vdW-DF-cx predicts that hexagonal BaW3Se3 (P63/m) (remark: doubtful) has a density of states N(E) averaged over approximately EF ± 0.4 eV of 0.362 states/eV per atom.
SG4 predicts that ScMo2Al4 (I4/mmm) (remark: doubtful: it includes the strain energy of another functional's geometry) has a heat of formation of -0.36 eV atom⁻¹.
PBEsol predicts that Ta substituting for Zr in LaZrSi (P4/nmm) (1 in 8) has a substitution energy E_sub of 0.40 eV.
PET-OMAD-S (machine-learned potential) predicts that a (10-10)-oriented hexagonal SrLa2Cu6 surface (P6/mmm) (slab thickness = 6.4 Å) has a surface energy per unit area of 1.04 J m⁻².